Computed values

Q: What does r2SCAN on HSE06 geometries give for C on O's site in monoclinic ZrO2 (P21/c) (charge +1, spin 1/2, on the O site with 3 Zr at a mean 2.09 Å, about C1 symmetry, nucleus: Zr with 6 O at 2.08 to 2.26 Å and 1 C at 2.29 Å, 2.29 Å from the atom with the most spin) (remark: this charge is never the stable one; the isotropic part lacks core polarization; in a test radical the isotropic part was over 25% off the all-electron value)?
A: The anisotropic component (A∥ − A_iso)/2 of the ⁹¹Zr hyperfine tensor is -1.51 MHz.

Task: estimate the r2SCAN on HSE06 geometries result for the point defect V_Hf in ordered Hf0.5Zr0.5O2 (Pc) (polar orthorhombic phase, Hf and Zr in alternate (001) planes, charge -1, spin 1/2, about C1 symmetry, nucleus: Zr with 7 O at 2.07 to 2.42 Å, 3.26 Å from the atom with the most spin) (remark: the state is in doubt; the isotropic part lacks core polarization; in a test radical the isotropic part was over 25% off the all-electron value).
Answer: anisotropic component (A∥ − A_iso)/2 of the ⁹¹Zr hyperfine tensor 0.09 MHz